Crystal; System; Theory; Remark; Result
AlN; (Mg_Al–Mg_Al) defect complex, charge +1, spin 3/2, about C1 symmetry, nucleus: N with 3 Al at 1.90 to 1.93 Å and 1 Mg at 2.12 Å, 3.27 Å from the atom with the most spin; HSE06; -; net p spin on the atom (in its PAW sphere) 0.409 electrons
V_O–F complex near the a-SiO2/β-Ga2O3(-201) interface; interface 1, 1.0 Å deep in β-Ga2O3; HSE06; "one site in one model; one charge is only metastable; this method missed its lab check"; transition level above valence band of β-Ga2O3 (0/-1) 4.44 eV